Computed values

Compound; Space group; Case; Theory; Remark; Result
adatom of Sn on free-standing puckered monolayer SnS; -; -; hybrid DFT (HSE06); -; "highest stable charge 2 e; lowest stable charge -2 e"
2H-WS2; -; point defect Na_{i}; r2SCAN+rVV10 with HSE06 band edges; a lower state may be missing; "highest stable charge 1 e; lowest stable charge 0.00 e"
hexagonal MoSi2; -; point defect As_{i}; DD-RSH-CAM; "a further charge may be stable; a lower state may be missing; this method missed its lab check"; "highest stable charge 0.00 e; lowest stable charge -1 e"
InAl7N8; Cm, #8; point defect Ta_{In}, an ordered alloy; hybrid DFT (HSE06); -; "highest stable charge 2 e; lowest stable charge 0.00 e"
zeta-Nb2O5; -; point defect Y_{Nb}; hybrid DFT (HSE06); a further charge may be stable; "highest stable charge 0.00 e; lowest stable charge -2 e"
AlAs; -; point defect Zr_{Al}; r2SCAN with HSE06 band edges; "a further charge may be stable; this method missed its lab check"; "highest stable charge 1 e; lowest stable charge 0.00 e"
HfZrO4; P21, #4; point defect Al_{Hf}, an ordered alloy; hybrid DFT (HSE06); not checked against measurements; "highest stable charge 1 e; lowest stable charge -1 e"
α-GeSe; Pnma; Ru on Ge's site; DD-RSH-CAM; a further charge may be stable; highest stable charge 0.00 e
alpha-SnO; -; point defect Si_{O}; hybrid DFT (HSE06); "a further charge may be stable; a charge may not be stable; this method missed its lab check"; "highest stable charge 0.00 e; lowest stable charge -2 e"
C_N substitutional defect in freestanding single-layer β-ZrNCl; -; -; dielectric-dependent range-separated hybrid r2SCAN; a further charge may be stable; "highest stable charge 2 e; lowest stable charge -1 e"
tetragonal PbTiO3; P4mm, #99; point defect As_{Pb}; r2SCAN with HSE06 band edges; "a further charge may be stable; this method missed its lab check"; "highest stable charge 1 e; lowest stable charge 0.00 e"
tetragonal BaTiO3; P4mm, #99; point defect Mg_{Ba}; hybrid DFT (HSE06); the perfect host is probably unstable at 0 K; "highest stable charge 4 e; lowest stable charge 0.00 e"
cristobalite-like GeSe2; I-42d, #122; point defect C_{i}; DD-RSH-CAM; "a lower state may be missing; a further charge may be stable; this method missed its lab check"; "highest stable charge 2 e; lowest stable charge -2 e"
cubic BAs; -; point defect N_{i}; hybrid DFT (HSE06); "a lower state may be missing; this method missed its lab check"; "highest stable charge 1 e; lowest stable charge -1 e"
zinc-blende AlP; F-43m; interstitial Mg; r2SCAN with HSE06 band edges; "a lower state may be missing; a further charge may be stable"; "highest stable charge 2 e; lowest stable charge 0.00 e"
HfO2; P42/nmc, #137; point defect Ni_{i}; r2SCAN with HSE06 band edges; "a further charge may be stable; a lower state may be missing"; "highest stable charge 4 e; lowest stable charge -2 e"
Si; -; point defect Y_{Si}; hybrid DFT (HSE06); not checked against measurements; "highest stable charge 1 e; lowest stable charge -1 e"
monoclinic ZrO2; -; point defect K_{i}; hybrid DFT (HSE06); "a lower state may be missing; the carriers may be the host's own; a further charge may be stable; this method missed its lab check"; "highest stable charge 1 e; lowest stable charge 0.00 e"
Si2ON2; Cmc21, #36; point defect Mg_{i}; DD-RSH-CAM; "a lower state may be missing; the carriers may be the host's own; a further charge may be stable; this method missed its lab check"; "highest stable charge 2 e; lowest stable charge 0.00 e"
MgO; -; point defect Ga_{Mg}; r2SCAN with HSE06 band edges; "a further charge may be stable; this method missed its lab check"; "highest stable charge 1 e; lowest stable charge 0.00 e"
WO3; P21/c; interstitial K; DD-RSH-CAM; "a lower state may be missing; this method missed its lab check"; "highest stable charge 1 e; lowest stable charge 0.00 e"
wurtzite CdS; P63mc, #186; point defect Cl_{i}; r2SCAN+rVV10 with HSE06 band edges; "a lower state may be missing; a further charge may be stable"; "highest stable charge 1 e; lowest stable charge -1 e"
normal spinel MgAl2O4; -; point defect In_{Mg}; DD-RSH-CAM; this method missed its lab check; "highest stable charge 1 e; lowest stable charge -1 e"
GaN; -; point defect Hf_{Ga}; DD-RSH-CAM; "a further charge may be stable; this method missed its lab check"; "highest stable charge 1 e; lowest stable charge 0.00 e"
MgZnO2; Pmc21, #26; point defect Sc_{Mg}, an ordered alloy; DD-RSH-CAM; "a further charge may be stable; this method missed its lab check"; "highest stable charge 1 e; lowest stable charge 0.00 e"
gamma-InSe; R3m; Sb on Se's site, on the 3a site with 3 In neighbours at a mean 2.65 Å; hybrid DFT (HSE06); not checked against measurements; "highest stable charge 0.00 e; lowest stable charge -1 e"
4H-SiC; P63mc; Mo on C's site, on the 2b site with 4 Si neighbours at a mean 1.88 Å; r2SCAN with HSE06 band edges; -; "highest stable charge 3 e; lowest stable charge -1 e"
rutile SnO2; P42/mnm; Pd on Sn's site; r2SCAN with HSE06 band edges; a further charge may be stable; "highest stable charge 1 e; lowest stable charge 0.00 e"
GaAs; -; point defect Ag_{Ga}; r2SCAN with HSE06 band edges; "a charge may not be stable; a further charge may be stable"; highest stable charge 0.00 e
antimonselite (Sb2Se3); -; point defect Y_{Sb}, on the 4c site with 6 Se neighbours at a mean 2.95 Å; DD-RSH-CAM; a charge may not be stable; highest stable charge 2 e
zincblende GeSi; -; point defect Au_{i}; r2SCAN with HSE06 band edges; a lower state may be missing; "highest stable charge 1 e; lowest stable charge 0.00 e"
zircon-type HfSiO4; -; point defect Mo_{Si}; r2SCAN with HSE06 band edges; a further charge may be stable; highest stable charge 2 e